First-principles data

Compound & Space group & System & Method & Remark & Result \\
\hline
4H-carborundum & - & Sc_Si–Be_Si center & HSE06 & Be_Si–Sc_Si(+1) can rearrange into a lower defect; Be_Si–Sc_Si can rearrange into a lower defect & binding energy (positive if they attract) (Be_Si(0) + Sc_Si(0) + h⁺ → Be_Si–Sc_Si(+1)) 1.39 eV \\
monoclinic ZrO2 & P21/c & Sr on Zr's site next to a vacancy of O & r²SCAN & - & binding energy (positive if they attract) (Sr_Zr(-2) + v_O(+2) → Sr_Zr–v_O(0)) 1.75 eV; binding energy (positive if they attract) (Sr_Zr(-2) + v_O(+1) → Sr_Zr–v_O(-1)) 1.11 eV; binding energy (positive if they attract) (Sr_Zr(-2) + v_O(0) → Sr_Zr–v_O(-2)) 0.35 eV \\
cubic yttrium(III) oxide & Ia3̄ & Oᵢ–Ge_Y center & HSE06 & Ge_Y–O_i(-1) is lower with its parts further apart & binding energy (positive if they attract) (Ge_Y(+1) + O_i(-2) → Ge_Y–O_i(-1)) 0.44 eV \\
monoclinic hafnium dioxide & P2₁/c & Liᵢ–Lu_Hf center & PBE0 & some electrons of Lu_Hf–Li_i(-2) may be the host's own; some electrons of Li_i(-1) may be the host's own & binding energy (positive if they attract) (Lu_Hf(-1) + Li_i(-1) → Lu_Hf–Li_i(-2)) -0.03 eV \\